DFT results

RhHCl₂/Rh(111) adsorption system by rev-vdW-DF2 -> shortest bond from adsorbate Rh to surface Rh 2.50 Å, nearest-neighbour Cl_ads–Rh_surf distance 2.40 Å, nearest-neighbour H_ads–Rh_surf distance 1.91 Å, rhodium–chlorine bond length in the adsorbate 2.33 Å, rhodium–hydrogen bond length in the adsorbate 1.81 Å